Simulation summary

MgBeSe2 in #156
functional: WC
calculated band gap: 2.53 eV

Ta5WSi8 in #38
functional: r2SCAN
calculated band gap: 0.00 eV